HSE06 ΔSCF predicts that an N atom (bonded to 3 Si at 1.66 to 1.84 Å; 2.8 Å from the defect's centre; 0.9 Å into the amorphous Si3N4 from the interface) at an O vacancy (charge -2; 0.4 Å into the amorphous SiO2 from the interface) in a stack of SiO2 on Si3N4 (remark: atoms' shifts narrowly missed their lab check; one small model of the interface; the carrier is trapped on other atoms nearby) has a ΔEB(N 1s) relative to the same atom in the defect-free system of -2.73 eV. r²SCAN ΔSCF on r²SCAN+rVV10 geometries predicts that an N atom (in NH2; bonded to 2 H, and to In of the surface) of the adsorbed product of the step NH3 → NH2* + H* (NH3 dissociates at a bond to H) on bare (110) face of InP (θ = 0.68 nm⁻²) (remark: not checked against measurements; the product may have lower forms) has a ΔBE(N 1s) vs. gas-phase NH3 (reference N bonded to 3 H) of -3.99 eV, an initial-state component of the N 1s binding energy shift with respect to N coordinated by 3 H atoms in gaseous NH3 of -0.44 eV and a final-state contribution to the N 1s core-level shift relative to N bonded to 3 H in gas-phase NH3 of -3.55 eV. PBEsol ΔSCF on r²SCAN+rVV10 geometries gives an N atom (bonded to 2 C and Zr, and to Si of the surface) of intact adsorbed ZrCp(NMe2)3 on dimerized Si(100) (2×1) with a monolayer of F, one on each dimer atom (θ = 0.85 nm⁻²) (remark: not checked against measurements; at best metastable, as a reacted form is lower) a N 1s chemical shift relative to N bonded to 2 C and Zr in gaseous cyclopentadienyltris(dimethylamido)zirconium, averaged over 3 such atoms of 1.97 eV. PBEsol ΔSCF on r²SCAN+rVV10 geometries gives an N atom (bonded to 2 C and Hf, and to Ga of the surface; one of 2 alike) of intact adsorbed Hf(NMe2)4 on bare GaAs(110) (coverage 0.74 per nm²) (remark: not checked against measurements) a N 1s core-electron binding energy shift (ΔCEBE) relative to N coordinated by 2 C and one Hf in the free TDMAH molecule of 0.71 eV. PBEsol ΔSCF on r²SCAN geometries gives an N atom (bonded to 1 C at 1.39 Å, 2 Ti at 1.99 to 2.27 Å and 1 Ta at 2.21 Å; bonded to the added C; 1.4 Å outside the electrode's outer plane) at C on O's site (in the electrode's outer plane) in a stack of amorphous Ta2O5 sandwiched between TiN(001) electrodes with 5.2 additional O atoms/nm² (remark: atoms' shifts narrowly missed their lab check; one small model of the interface; includes a wider rearrangement of the stack; atoms move off their sites) a ΔEB(N 1s) relative to the same atom in the defect-free system of 0.88 eV, a N 1s initial-state shift referenced to the same atom without the defect of 0.71 eV and a core-hole screening contribution to the N 1s shift with respect to the same atom in the absence of the defect of 0.17 eV. r²SCAN ΔSCF on HSE06 geometries predicts that an N atom (bonded to 3 Si at 1.74 to 1.87 Å; 2.6 Å from the defect's centre; 1.9 Å into the amorphous Si4O5N2 from the interface) at a Si dangling bond (backed by three Si, a centre of the Pb family) with added OH (charge 0; 0.7 Å into the Si from the interface) in a stack of Si4O5N2 on Si(001) (remark: atoms' shifts narrowly missed their lab check; one small model of the interface) has a ΔEB(N 1s) relative to the same atom in the defect-free system of 0.19 eV. PBEsol ΔSCF on r²SCAN+rVV10 geometries predicts that an N atom (bonded to 2 C, and to Zn of the surface) of intact adsorbed pyridine on fluorinated ZnO(10-10) (wurtzite) with F at 11.9 per nm² (θ = 0.75 nm⁻²) (remark: not checked against measurements; the surface is metastable, as it has a lower form; a bond of the surface opens) has a core-level N 1s binding-energy shift relative to N bonded to 2 C in gaseous pyridine of 1.82 eV. r²SCAN ΔSCF gives an N atom (bonded to 1 Ta at 1.97 Å and 2 Hf at 2.02 to 2.08 Å; 0.2 Å from the defect's centre; 1.9 Å into the monoclinic HfO2(001) from the electrode's outer plane) at an O vacancy (2.0 Å into the monoclinic HfO2(001) from the electrode's outer plane) in a stack of monoclinic HfO2(001) sandwiched between TaN(001) electrodes (remark: atoms' shifts narrowly missed their lab check; one small model of the interface; the stack has a lower, rebuilt form; atoms move off their sites) a ΔEB(N 1s) relative to the same atom in the defect-free system of -0.49 eV. r²SCAN ΔSCF on r²SCAN+rVV10 geometries gives an N atom (in NH4, which has no bond to the surface; bonded to 4 H; donating 3 H bonds to O) of reacted NH3 (turned into NH4 (with H from the slab, with no bond to the surface)) on OH/H2O-terminated AlN(0001) (3:1, one adsorbate on each top Al atom) (θ = 1.00 nm⁻²) (remark: not checked against measurements; the slab has an unscreened polarization field; the surface is metastable, as it has a lower form; other products may be lower) a ΔBE(N 1s) vs. gas-phase NH3 (reference N bonded to 3 H) of 0.50 eV, an initial-state component of the N 1s binding energy shift with respect to N coordinated by 3 H atoms in gaseous NH3 of 2.17 eV and a final-state contribution to the N 1s core-level shift relative to N bonded to 3 H in gas-phase NH3 of -1.67 eV. PBEsol ΔSCF on r²SCAN+rVV10 geometries predicts that an N atom (in C11H24N3Zr; bonded to 2 C and Zr) of reacted ZrCp(NMe2)3 (turned into C11H24N3Zr (with H from the slab, on Ga and O)) on amorphous InGaZnO4 bearing 6.9 OH groups per square nanometer (θ = 0.86 nm⁻²) (remark: not checked against measurements; one small patch, and a learned potential made the glass; the surface is metastable, as it has a lower form; other products may be lower) has a N 1s chemical shift relative to N bonded to 2 C and Zr in gaseous cyclopentadienyltris(dimethylamido)zirconium, averaged over 3 such atoms of 0.53 eV. PBEsol ΔSCF on r²SCAN+rVV10 geometries predicts that an N atom (bonded to 2 C and W, and to Si of the surface; one of 2 alike) of intact adsorbed W(NtBu)2(NMe2)2 on clean β-Si3N4(0001) surface (θ = 0.67 nm⁻²) (remark: not checked against measurements; the surface is metastable, as it has a lower form; partly dissociated, with a bond stretched by over 18%) has a core-level N 1s binding-energy shift relative to N bonded to 2 C and W in gaseous W(NtBu)2(NMe2)2 of 1.45 eV. r²SCAN ΔSCF on r²SCAN+rVV10 geometries predicts that an N atom (bonded to 2 C and Zr, and to Al of the surface; one of 2 alike) of intact adsorbed Zr(NMe2)4 on bare Al(111) surface (θ = 0.91 nm⁻²) (remark: not checked against measurements) has a N 1s binding energy plus the adsorbate-free surface's work function, minus the 1s binding energy of N bonded to 2 C and Zr in gas-phase Zr(NMe2)4 of -0.14 eV, an initial-state part of the N 1s shift (relative to N bonded to 2 C and Zr in gaseous Zr(NMe2)4, after adding the adsorbate-free surface's work function) of 1.75 eV and a final-state (screening) part of the N 1s shift (relative to N bonded to 2 C and Zr in gaseous Zr(NMe2)4, after adding the adsorbate-free surface's work function) of -1.89 eV. HSE06 ΔSCF on r²SCAN+rVV10 geometries predicts that an N atom (bonded to 2 C and Si, and to Zr of the surface; one of 2 alike) of intact adsorbed SiH(NMe2)3 on hydroxyl-covered monoclinic ZrO2(-111) with a bridging OH density of 4.5 × 10¹⁴ cm⁻² (θ = 0.75 nm⁻²) (remark: not checked against measurements; a bond of the surface opens) has a shift in nitrogen 1s binding energy from that of nitrogen bonded to 2 C and Si in tris(dimethylamino)silane vapour of 0.20 eV. r²SCAN ΔSCF on r²SCAN+rVV10 geometries gives an N atom (bonded to 2 C and Zr; N-C 1.45 Å, N-Zr 2.08 Å) of intact adsorbed Zr(NMe2)4 on bare Cu(111) surface (θ = 0.67 nm⁻²) (remark: not checked against measurements; the hole is probably overscreened in this small cell; a charge-transfer final state, so the main line may lie higher) a N 1s binding energy plus the adsorbate-free surface's work function, minus the 1s binding energy of N bonded to 2 C and Zr in gas-phase Zr(NMe2)4 of -0.03 eV and a final-state (screening) part of the N 1s shift (relative to N bonded to 2 C and Zr in gaseous Zr(NMe2)4, after adding the adsorbate-free surface's work function) of -1.57 eV. HSE06 ΔSCF on r²SCAN geometries predicts that Mg on B's site next to Mg on B's site in h-BN (P63/mmc) (at the measured lattice, charge 0, atom: N with 1 B at 1.46 Å, 1 N at 1.57 Å and 2 Mg at 2.03 to 2.08 Å, 1.0 Å from the defect) (remark: such values missed their lab check) has a N 1s core-electron binding energy shift (ΔCEBE) relative to the pristine lattice of 0.06 eV. r²SCAN ΔSCF on r²SCAN+rVV10 geometries predicts that an N atom (bonded to 2 C and Sn; N-C 1.43 to 1.44 Å, N-Sn 2.13 Å) of intact adsorbed Sn(NMe2)4 on distorted, bare (100) slab of cubic TaN (θ = 0.65 nm⁻²) (remark: not checked against measurements; the thin slab distorts; the surface is metastable, as it has a lower form; the slab is probably too thin, so it may be 0.4 eV off; at best metastable, as a reacted form is lower) has a work-function-corrected N 1s binding energy shift (adsorbate-free surface Φ added) from N bonded to 2 C and Sn in tetrakis(dimethylamido)tin(IV) vapour of -1.29 eV, an initial-state ΔBE of N 1s (reference: N bonded to 2 C and Sn in Sn(NMe2)4 vapor, work function of the adsorbate-free surface added) of 0.78 eV and a final-state (screening) part of the N 1s shift (relative to N bonded to 2 C and Sn in gaseous Sn(NMe2)4, after adding the adsorbate-free surface's work function) of -2.07 eV.